| Compound | System | Functional | Remark | Energy change on dissociation at 0 K [eV] |
|---|---|---|---|---|
| the gas-phase dissociation MoO2(NMe2)⁺ → MoO2⁺ + NMe2 | - | ωB97M-V//ωB97X-D3(BJ) | not checked against measurements | 4.36 |
| gas-phase dissociation MoF5(NHtBu)⁻ → MoF5⁻ + NHtBu | - | ωB97M-V//ωB97X-D3(BJ) | not checked against measurements | 2.30 |
| gas-phase dissociation Co(C2Me2)(CO)(NO)⁻ → Co(C2Me2)(CO) + NO⁻ | C2Me2: 2-butyne | ωB97M-V//ωB97X-D3(BJ) | not checked against measurements; the double hybrid and the other functionals disagree; spin-contaminated | 2.31 |
| gas-phase dissociation InHEt⁻ → InEt⁻ + H | - | ωB97M-V//ωB97X-D3(BJ) | not checked against measurements | 2.60 |
| the gas-phase dissociation Ti(GeH3)Cl3⁺ (rearranged) → TiCl3 + GeH3⁺ | - | ωB97M-V//ωB97X-D3(BJ) | not checked against measurements | 1.46 |
| the gas-phase dissociation Ta(SH)3⁺ → Ta(SH)2⁺ (rearranged) + SH | - | ωB97M-V//ωB97X-D3(BJ) | not checked against measurements | 3.09 |
| gas-phase dissociation TaEtCl4⁺ → TaCl4 + C2H5⁺ | - | ωB97M-V//ωB97X-D3(BJ) | not checked against measurements | 1.43 |
| gas-phase dissociation LaCl3(NHMe2)⁻ → LaCl2(NHMe2) + Cl⁻ | - | ωB97M-V//ωB97X-D3(BJ) | not checked against measurements | 2.71 |
| gas-phase dissociation SnMe2(tBu)⁺ → SnMe(tBu) + CH3⁺ | - | ωB97M-V//ωB97X-D3(BJ) | not checked against measurements | 5.32 |
| the gas-phase dissociation TiCl2I⁺ → TiCl2 + I⁺ | - | ωB97M-V//ωB97X-D3(BJ) | not checked against measurements; includes a large, rough spin-orbit shift; unsure, as CCSD(T) disagrees | 4.16 |
| the gas-phase dissociation InF3(OMe2)⁺ (in loosely held pieces) → InF3⁺ + Me2O | - | ωB97M-V//ωB97X-D3(BJ) | not checked against measurements | 3.72 |
| reaction AlCl(NiPr2)⁺(g) → Al(NiPr2)(g) + Cl⁺(g) | - | ωB97M-V//ωB97X-D3(BJ) | not checked against measurements | 10.11 |
| gas-phase dissociation AlMe(OAc)⁻ → Al(OAc) + CH3⁻ | - | ωB97M-V//ωB97X-D3(BJ) | not checked against measurements | 2.64 |
| reaction MnI(CO)⁺(g) → Mn(CO)(g) + I⁺(g) | - | ωB97M-V//ωB97X-D3(BJ) | not checked against measurements; includes a large, rough spin-orbit shift; a ligand is only loosely held, with no true bond | 5.88 |
| the gas-phase dissociation Si(tBu)Cl2⁺ → SiCl2 + tBu⁺ | - | ωB97M-V//ωB97X-D3(BJ) | not checked against measurements; unsure, as CCSD(T) disagrees | 1.26 |
| reaction CF3⁺(g) → CF2(g) + F⁺(g) | - | ωB97M-V//ωB97X-D3(BJ) | not checked against measurements | 12.05 |